Calculated properties

ScKSSe (P3m1) by WC -> formation energy from the elements -1.72 eV/atom
chalcopyrite BeGeN₂ by PBEsol -> hole effective mass (harmonic mean over directions) 0.544 m₀, G_Hill 145.6 GPa, Young's modulus E in the Hill approximation 352.4 GPa, elastic stiffness constant C11 319.4 GPa, elastic stiffness constant C12 141.0 GPa
TiWN (C2/m) by SevenNet-0 (machine-learned potential) -> volume 12.2 Å³ per atom
Sr8Pt2PdAu (P-1) by r²SCAN -> formation energy from the elements -0.58 eV/atom
CsF₂ (I4/mmm) by MS1 -> electronic density of states near the Fermi level (within about 0.2 eV) 0.792 states/eV per atom, average Fermi velocity 2.940 10⁵ m/s
ordered In₀.₂Al₀.₈Sb₀.₆As₀.₄ (R3m), lattice parameters set to GaAl₄Sb₃As₂ values by WC -> calculated bandgap energy 0.62 eV
ordered SnSe₀.₂₅Te₀.₇₅ (R3̄m) by SevenNet-0 (machine-learned potential) -> lowest zone-center optical phonon frequency (negative if imaginary) -31.66 cm-1
SiGe4 (R3m) by r²SCAN -> formation energy from the elements 0.01 eV/atom
Zr₃Ca₂SrN₆ (C2/m) by HSE06 -> volumetric mass density 5.335 g cm⁻³, avg. NN distance rNN 2.300 angstrom, lattice parameter a 5.756 angstrom, b-axis lattice constant 9.970 angstrom, unit cell dimension c 6.014 angstrom, β (conventional cell) 108.6 deg
SrClBr (R3̄m), lattice parameters set to BaClBr values by r²SCAN (remark: without LO-TO splitting) -> highest phonon wavenumber at q = 0 (without LO–TO splitting) 155 cm-1
Mg₄CsP₃ (P4/mmm) by PET-OMat-S (machine-learned potential) -> lowest zone-center optical phonon frequency (negative if imaginary) 34.56 cm-1
CdCu6In (P-6m2) by LDA -> volume 13.0 Å³ per atom
AgNi₅ (P4/mmm), lattice parameters set to Pd₅Ag values by r2SCAN+SOC (remark: doubtful: a control may not isolate what it is meant to, or may not be quite as described) -> electronic density of states near the Fermi level (within about 0.2 eV) 1.057 states/eV per atom, largest local spin magnetic moment μ_spin 0.824 Bohr magnetons, maximum absolute m_orb over all atomic sites 0.067 Bohr magnetons
YPt2In (Fm-3m) by PBEsol -> electronic density of states near the Fermi level (within about 0.2 eV) 0.441 states/eV per atom, average Fermi velocity 8.316 10⁵ m/s, G_Hill 24.79 GPa, Young's modulus E in the Hill approximation 70.23 GPa, elastic stiffness constant C11 155.9 GPa, elastic stiffness constant C12 131.6 GPa
Hf₃SiC (Cmcm) by PBEsol -> volume 16.1 Å³ per atom
Ca₃NBi (P6₃/mmc), lattice parameters set to Ca₃NSb values by HSE06 -> lowest zone-center optical phonon frequency (negative if imaginary) 53.46 cm-1
InSnAu₂Sb (P3m1) by r²SCAN -> volumetric mass density 10.17 g cm⁻³, avg. NN distance rNN 2.810 angstrom, lattice parameter a 4.468 angstrom, unit cell dimension c 7.074 angstrom, average distance from the Sn site to its 7 nearest neighbors 3.009 angstrom
Tl2SnPbTe3 (Cm) by LC-ωPBE+SOC (remark: doubtful: it relaxed to a cell whose proportions differ from the given one's by over 8%) -> calculated bandgap energy 3.87 eV
Y3Pd2Zn (P4/mmm) by r²SCAN -> electrical resistivity at 300 K 23.5 μΩ cm
Bi₃Sr₂ (Immm) by HSE06 -> electronic density of states near the Fermi level (within about 0.2 eV) 0.371 states/eV per atom
Y2ScAlO6 (C2/m) by LDA -> electron band mass 0.94 m₀
V₂TaN₃ (P4/mmm) by WC -> electronic density of states near the Fermi level (within about 0.2 eV) 0.781 states/eV per atom
MnCo7 (Fm-3m) by r²SCAN -> lowest zone-center optical phonon frequency (negative if imaginary) 124.3 cm-1
Cu₂Be (I4/mmm) by PET-OMat-S (machine-learned potential) -> volume 10.4 Å³ per atom